Crystal  Symmetry  Theory  Remark  Result
C4H4BrCsN2O3  P21/c  r²SCAN+rVV10  -  hole mass (normal to the bc plane) 9.4 m_e; hole mass (along b) 18 m_e; hole mass (along c) 40 m_e
TiCu5Zn2  I4/mmm  r²SCAN  -  interband ε2 (3 eV) 21; interband ε2 (5 eV) 6.3
Y3Ni2PdAl3  P-62m  r²SCAN  -  field gradient Vzz (Pd) 2.15 ×10²¹ V/m²; field gradient's asymmetry (Pd) 0.00; quadrupole coupling size (Pd) 34.2 MHz; highest NQR line (Pd) 10.3 MHz; field gradient Vzz (Al) -0.10 ×10²¹ V/m²; field gradient's asymmetry (Al) 0.22
CsEr3Se5  Pnma  HSE  4f levels left out  computed band gap 2.24 eV
MgIn5Ga2  I4/mmm  r²SCAN  -  states at the Fermi level per eV per atom of its element (In 5s) 0.13; states at the Fermi level per eV per atom of its element (In 5p) 0.36; states at the Fermi level per eV per atom of its element (Ga 4s) 0.11; states at the Fermi level per eV per atom of its element (Ga 4p) 0.37
MnPdCu2  Pmmn  r²SCAN  -  magnetisation 0.97 T; spin polarisation at Fermi level -25 %
ZrFe4Sn  F-43m  r²SCAN  -  reflectance (450 nm) 53 %; reflectance (550 nm) 60 %; reflectance (633 nm) 63 %; reflectance (650 nm) 63 %
RbK2CdCl5  Immm  r²SCAN+rVV10  -  energy of formation -2.00 eV/atom
Y2IrAu3Al4  P-4m2  r²SCAN  -  permittivity at 633 nm (ε1) -5.5; permittivity at 633 nm (ε2) 13
CaLa2PtAl3Ge2  Amm2  r²SCAN  -  field gradient Vzz (Ca) 0.82 ×10²¹ V/m²; field gradient's asymmetry (Ca) 0.65; quadrupole coupling size (Ca) 0.811 MHz; highest NQR line (Ca) 0.166 MHz; field gradient Vzz (La) -3.17 ×10²¹ V/m²; field gradient's asymmetry (La) 0.88
PtSnSb  P21/c  r²SCAN  -  reflectance (450 nm) 57 %; reflectance (550 nm) 52 %; reflectance (633 nm) 49 %; reflectance (650 nm) 49 %
Y4Ni4In  C2/m  r²SCAN  -  electrons per atom (filled shells, Y 4d) 2.1; band centre from the Fermi level (filled shells, Y 4d) -2.01 eV; electrons per atom (filled shells, Ni 3d) 8.9; band centre from the Fermi level (filled shells, Ni 3d) -1.89 eV; electrons per atom (filled shells, In 5s) 1.2; band centre from the Fermi level (filled shells, In 5s) -6.17 eV